Calculated properties

Task: estimate the PET-MAD-S 1.6 (machine-learned potential) result for tetragonal Ru$_5$Ir$_4$ (space group I4/mmm).
Answer: volume 13.9 Å3/atom

Task: estimate the PET-OMAD-S (machine-learned potential) result for a Si-on-Ge substitution (8-fold site) in tetragonal Sr$_5$Ge$_3$ (space group I4/mcm) (site fraction 1/12).
Answer: substitutional energy 0.49 eV

Task: estimate the HSE12 result for the (100) surface of Eu2CN2Cl2 (space group C2/m) (9.4 Å film).
Answer: net magnetic moment μ 2.00 μ_B/atom

Q: What does DFT-HSE06 give for a neutral Si vacancy (site 6 of 13) in Ge2Si13C (space group Cm) (32-atom cell, from the pure elements) (remark: doubtful: it includes the strain energy of another functional's geometry)?
A: The formation enthalpy is 3.85 eV.

Q: What does SevenNet-0 (machine-learned potential) give for hexagonal Sc$_3$NiGa$_3$Ge$_2$ (space group P$\bar{6}$2m)?
A: The elastic constant C$_{44}$ is 27.48 GPa, the Poisson's ratio (Voigt–Reuss–Hill average) is 0.381, the polycrystalline P-wave velocity is 4.544 km s⁻¹, the aggregate shear-wave velocity V$_S$ is 1.995 km s⁻¹ and the Debye temperature from elastic wave velocities is 261.4 K.

Task: estimate the DFT-PBEsol result for a neutral Pt-site vacancy in tetragonal PtNi$_3$ (space group I4/mmm) (Ni-rich environment, 32 atoms per supercell).
Answer: formation enthalpy 1.92 eV

Q: What does DFT-r2SCAN give for a (11-20) film of Ba4CaTe5 (about 10 Å thick ({110} on the underlying cubic axes), with Sr for the outermost Ba)?
A: The CBM depth below vacuum is 2.56 eV.

Task: estimate the HLE17 result for HfTiZr2Ni2Si6 (space group Cm).
Answer: DOS within ~0.4 eV of E$_F$ 0.603 states/eV per atom

Task: estimate the DFT-r2SCAN result for a neutral Pd-site vacancy (site 5 of 5) in tetragonal La$_3$ScPd$_{12}$ (space group P4/mmm) (supercell size: 32 atoms).
Answer: DOS within ~0.4 eV of E$_F$ 0.302 states/eV per atom

Q: What does PET-OMat-S (machine-learned potential) give for the (001) surface of RuAsSe (space group P21) (8.5 Å film)?
A: The specific surface energy is 0.84 J/m2.

Task: estimate the DFT-HSE06 result for a neutral Hf-site vacancy (site 2 of 3) in trigonal Hf$_{10}$Ge$_7$ (space group P$\bar{3}$1m) (Ge-rich environment, 34 atoms per supercell) (remark: doubtful: it includes the strain energy of another functional's geometry).
Answer: formation enthalpy 0.90 eV

Q: What does BEEF-vdW give for triclinic Zr$_4$Os (space group P$\bar{1}$)?
A: The DOS within ~0.4 eV of E$_F$ is 1.106 states/eV per atom.